With r2SCAN+rVV10 on rev-vdW-DF2 geometries, we obtain for an ordered monolayer of the alcohol C10H5F17O (R-OH → RO* + H*, R = 1H,1H,2H,2H-perfluorodecyl, H* on a surface anion) on clean monoclinic ZrO2(-111) (3.38 molecules/nm², 3 per cell) (remark: this kind of calculation missed its lab check; such changes were mostly too negative; protons moved, so the layer isn't quite the equation's product) a vacuum level shift ΔE_vac on coating, excluding band bending of 0.06 eV.